DFT results

Q: What does harmonic transition-state theory on rev-vdW-DF2 give for the reaction Ni(CO)3* → Ni(CO)2* + CO* on Ni-terminated δ-Ni2Si(100) (axes b < a < c) (remark: this method missed its lab check on barriers)?
A: The log10 of the forward rate constant in s⁻¹ (200 °C) is 9.1, the log10 of the forward rate constant in s⁻¹ (300 °C) is 9.8, the log10 of the forward rate constant in s⁻¹ (400 °C) is 10.3 and the log10 of the backward rate constant in s⁻¹ (300 °C, per site at unit coverages) is 7.7.

Q: What does rev-vdW-DF2 give for the reaction CH2CNCH2* → CH2N* + CH2C* on Al-terminated θ-CuAl2(001) (remark: this method missed its lab check; the surface itself rearranges; the barrier may be too low, as DFT didn't follow the whole path)?
A: The activation barrier from the adsorbed reactant is 1.31 eV.

Q: What does PBEsol ΔSCF on HSE06 geometries give for an O atom (bonded to 2 Al at 1.75 to 1.91 Å and 1 In at 2.21 Å; 2.5 Å from the defect's centre; 0.9 Å into the amorphous Al2O3 from the interface) at an O vacancy (charge 0; 0.1 Å into the amorphous In3GaZn2O8 from the interface) in a stack of amorphous In3GaZn2O8 capped with amorphous Al2O3 (remark: atoms' shifts narrowly missed their lab check; one small model of the interface; not converged with the cell's size; includes this model's interface dipole)?
A: The core-level O 1s binding-energy shift (relative to the mean line inside the amorphous In3GaZn2O8 without the defect) is 0.40 eV, the initial-state part of the O 1s shift (relative to the mean line inside the amorphous In3GaZn2O8 without the defect) is -0.19 eV and the final-state (screening) part of the O 1s shift (relative to the mean line inside the amorphous In3GaZn2O8 without the defect) is 0.59 eV.

Task: estimate the transition-state theory on r²SCAN+rVV10 result for the reaction MoOF4 → MoF4* + O* on clean W(110) (10 Pa gas pressure, 1.13 nm² cell) (remark: this method missed its lab check on sticking probabilities; a higher saddle may lie on the way).
Answer: log10 of the reaction probability per collision (250 °C) 0.0

Q: What does r²SCAN give for interfacial P in the Ir(111)/Ta-TaN(0001) coincidence interface (Ta-terminated TaN, WC structure type) (1 solute per 1.02 nm², 16:13 surface unit cell match, twist angle 13.9°, TaN strain 2.7% and 2.7%) (remark: not checked against measurements; an idealized interface, with no sites tried inside the TaN; the host has moments that may be an artifact; the conductor would break within itself first)?
A: The free-surface segregation energy from a substitutional site in bulk Ir (negative if bound) (solute on the Ir fracture surface) is -3.56 eV.

Task: estimate the r²SCAN result for a Zn atom (bonded to 4 O; to 5 O without the defect; 3.62 Å from the defect) at an O vacancy holding two H (charge +2; as one H on metal and a hydroxyl; the missing O was bonded to 1 In, 1 Ga and 2 Zn; nearest metals Ga at 1.9 Å, Zn at 2.0 Å, Zn at 2.2 Å, In at 3.1 Å and Ga at 3.5 Å) in amorphous indium gallium zinc oxide with an atomic ratio of In:Ga:Zn = 1:3:6 (remark: not checked against measurements; a learned potential made the glass; without the cell's charged background, about 0.2 eV higher per unit of positive charge; with the core hole its sign may differ).
Answer: initial-state Zn 1s binding-energy shift (relative to its element's mean in the defect-free film) 0.28 eV and initial-state Zn 1s binding-energy shift (relative to the same atom without the defect) 0.18 eV

Q: What does rev-vdW-DF2//r²SCAN+rVV10 give for the reaction O-H* + Ru(EtCp)2 → O-Ru(EtCp)* + EtCpH (Ru(EtCp)2 = bis(ethylcyclopentadienyl)ruthenium) at a full inhibitor layer of aniline (bound by aniline + OH* → C6H6N* + H2O; 4.5 per nm²), less one molecule per cell, on a-Al2O3 with a surface OH coverage of 7.2 per nm² (cell footprint 1.11 nm²) (remark: not checked against measurements; a surface atom is drawn up, over an unknown barrier; crowded by its periodic images; from a constrained structure, not a true saddle; one patch of a glass that a learned potential made; the slab has a lower form)?
A: The activation barrier (from the adsorbed state) is 4.58 eV.

Task: estimate the r²SCAN+rVV10 result for an initially uncovered monoclinic-phase ZrO2 (-111) facet following adsorption of 10.5 HF per square nanometre (simulation cell with a 1.33 nm² cross-section parallel to the surface) (remark: a rebuilt layer, which a real surface needn't reach).
Answer: mean Bader charge before the modification (surface O bonded to 1 H of the added atoms) -1.29 e, mean Bader charge after the modification (surface O bonded to 1 H of the added atoms) -1.30 e, mean length of the intact back bonds to Zr before the modification (surface O bonded to 1 H of the added atoms) 2.087 Å and mean length of the intact back bonds to Zr after the modification (surface O bonded to 1 H of the added atoms) 2.133 Å

Q: What does LDA give for zinc blende GaN doped with 4.17% B on the cation sites (fully relaxed, single Ga46B2N48 SQS) (remark: not checked against measurements)?
A: The energy relative to the wurtzite phase is 8.0 meV per formula unit.

Task: estimate the r²SCAN result for beryllium and silicon co-doped AlN, rocksalt phase, at 12.5% and 12.5% of the cation sites, respectively (fully relaxed, single Al36Be6Si6N48 SQS) (remark: not checked against measurements).
Answer: lattice constant a 3.997 Å

Task: estimate the HSE result for Cu_Hf in monoclinic HfZrO4 [#7] (polar orthorhombic phase, Hf and Zr in alternate (001) planes, charge -2, spin 1/2, about C1 symmetry, nucleus: Cu with 5 O at 1.99 to 2.21 Å, part of the defect and with the most spin) (remark: transition-metal guests' couplings missed their lab check; the orbital term is left out, and may be large).
Answer: axial ⁶³Cu hyperfine coupling b (A∥ = a + 2b) -297 MHz

Q: What does ωB97M-V//ωB97X-D3(BJ) give for the gas-phase dissociative ionization e⁻ + AlMeBr2 → AlMeBr⁺ + Br + 2 e⁻ (remark: not checked against measurements)?
A: The thermochemical threshold energy at 0 K is 11.10 eV.